Computed values

* the reaction CHCHCHCHCCC* + O* → CCHCHCHCCC* + OH* on Mo(110): harmonic transition-state theory on rev-vdW-DF2 (remark: this method missed its lab check on barriers) base-10 logarithm of the per-site forward rate constant in s⁻¹ at 200 °C and unit coverages -0.7, base-10 logarithm of the per-site forward rate constant in s⁻¹ at 300 °C and unit coverages 1.7, base-10 logarithm of the per-site forward rate constant in s⁻¹ at 400 °C and unit coverages 3.4, log10 of the backward rate constant in site⁻¹ s⁻¹ at 300 °C and unit coverages 7.5
* *Si(CH3)2(OC(CH3)(CHC(CH3)(O))) → *acac + *Si(CH3)2 step on cobalt (0001), acac: acetylacetonate: harmonic transition-state theory on optB88-vdW//rev-vdW-DF2 (remark: the same calculation in rev-vdW-DF2 missed its lab check on barriers) log10(k_f/s⁻¹) at 200 °C 5.4, log10(k_f/s⁻¹) at 300 °C 6.8, log10(k_f/s⁻¹) at 400 °C 7.8, log10 of the backward rate constant in site⁻¹ s⁻¹ at 300 °C and unit coverages 7.7